DFT-r2SCAN gives an O atom (neighbours In at 2.11 Å (which has 5 O), In at 2.26 Å (5 O), In at 2.26 Å (5 O), In at 2.62 Å (6 O); 2.75 Å from the defect) at an O vacancy (charge 0; the missing O was bonded to 3 In; nearest metals In at 1.5 Å, In at 2.0 Å, In at 2.3 Å, In at 3.4 Å and In at 3.6 Å) in amorphous form of In<sub>2</sub>O<sub>3</sub> (remark: such values missed their lab check; a learned potential made the glass; it may ionize in a larger cell) a NQCC C_Q for ¹⁷O of -3.88 MHz and an asymmetry parameter of the nuclear quadrupole interaction of 0.63.

BEEF-vdW on rescaled rev-vdW-DF2 geometries predicts that a single B-for-Si substitution 0.6 Å beneath the terminating Ni layer of δ-Ni<sub>2</sub>Si(100) (lattice parameters b < a < c) (remark: the same calculation in rev-vdW-DF2 missed its lab check on pure metals; the clean slab may be magnetic) has a formation energy of substitutional B at the Si site relative to BH<sub>3</sub>(g) − 3/2 H<sub>2</sub>(g) and Si(s) of 0.65 eV.

r2SCAN+rVV10 gives a fully strained (unrelaxed in-plane) epitaxial Pb layer on Mg(0001) (θ = 1 ML) a work function of 3.88 eV, a d<sub>min</sub> between first-ML atoms and substrate Mg of 3.22 Å and a magnitude of the Hirshfeld spin moment per top-layer atom of 0.00 μB.

transition-state theory on r2SCAN+rVV10 gives the reaction N-H* + SiH4 → N-SiH3* + H2 (first ligand exchange) on β-Si<sub>3</sub>N<sub>4</sub>(0001) with mixed NH<sub>2</sub> (6.0 per nm²) and NH (6.0 per nm²) termination (surface supercell of 1.50 nm²) (remark: this method missed its lab check on barriers) a common logarithm of the rate constant in s⁻¹ for the adsorbed reactant to cross the barrier at 300 °C of -0.2 and a common logarithm of the rate constant in s⁻¹ for the adsorbed reactant to cross the barrier at 400 °C of 1.5.

scalar-relativistic MP2 gives an isolated pair of neutral V and Fe atoms (lowest electronic state found, spin-unrestricted) (remark: less sure, as one determinant describes the pair poorly; unlike r2SCAN's) a twice the total spin projection (2S_z) at 1.5 Å of 3 and a twice the total spin projection (2S_z) at 1.6 Å of 3.

DFT-r2SCAN predicts that wurtzite GaN alloyed with Zn and Nb at 4.17% and 2.08% of the cation sites, respectively (zero external stress, random alloy modelled by one Ga<sub>45</sub>Zn<sub>2</sub>NbN<sub>48</sub> SQS) (remark: not checked against measurements) has an ε<sub>11</sub>^S (static, ⊥ c) of 10.03 and a c-axis static dielectric constant, strain-clamped of 11.27.

DFT-PBEsol gives perovskite (SrTiO<sub>3</sub>)_4 containing 1 substitutional Zr at Ti positions ((110)-oriented film, in-plane lattice parameters fixed to those of SrRuO<sub>3</sub>, space group P1) (remark: not checked against measurements; for one orientation of the dopants) a strain energy E<sub>strain</sub> relative to the zero-stress cell of 24.3 meV per formula unit, an average biaxial stress (+ tensile, − compressive) of -4.1 GPa and an applied biaxial strain (positive for tension) of -1.20 %.

ωB97M-V//r2SCAN+rVV10 predicts that the reaction InCH3(g) → InCH3* (adsorption of a growth species) on AlN(0001)-(2×2):H with N adatoms (surface supercell of 1.00 nm²) (remark: not checked against measurements; a bond of the slab itself opens) has an adsorption energy (negative values indicate binding) of -1.47 eV.

transition-state theory on optB88-vdW//r2SCAN+rVV10 predicts that the reaction O-H* + MoCl5 → O-MoCl4* + HCl at a full inhibitor layer of trimethoxy(propyl)silane (bound by Si(nPr)(OMe)3 + H* → SiC5H13O2* + CH4O; 2.3 per nm²) on monoclinic ZrO<sub>2</sub>(-111), hydroxylated (4.5 bridging OH per nm²) (surface cell area 1.33 nm², p = 10 Pa) (remark: not checked against measurements; a higher saddle may lie on the way; a product has no bond to the surface, and might desorb; a surface atom is drawn up, over an unknown barrier; from a constrained structure, not a true saddle; other bonds change too; with estimated vibrations) has a log10 of the net rate per site in s⁻¹ at 250 °C, ignoring competing reactions of -23.5, a log10 of the net rate per site in s⁻¹ at 400 °C, ignoring competing reactions of -18.4 and a log10 of the net rate per site in s⁻¹ at 550 °C, ignoring competing reactions of -15.0.

RPBE//r2SCAN+rVV10 gives the reaction O-H* + SiH3(NSi2H6) → O-SiH2(NSi2H6)* + H2 (first ligand exchange) on α-cristobalite SiO<sub>2</sub>(101) at a hydroxyl coverage of 4.9 nm⁻² (one OH per silanol Si) (simulation cell of area 1.63 nm²) (remark: r2SCAN+rVV10 missed its lab check on barriers; includes a rearrangement after desorption) an overall E<sub>a</sub> (max. rise from any state to a later state, incl. desorption) of 1.88 eV.

CCSD(T)//ωB97X-D3(BJ) predicts that GeHFCl → GeHF + Cl (gas phase) (remark: not checked against measurements) has a bond dissociation energy D_0 of 2.50 eV.

r2SCAN-D4//ωB97X-D3(BJ) gives the gas-phase dissociative ionization e⁻ + SiH3(OiPr) → SiH3⁺ + OiPr + 2 e⁻ (remark: not checked against measurements) a thermodynamic threshold energy at 0 K of 12.75 eV.